DFT results

ReSTe (P63mc, hexagonal) / PBE+D3(BJ) / lowest optical phonon at the zone centre (negative if imaginary): 23.97 cm⁻¹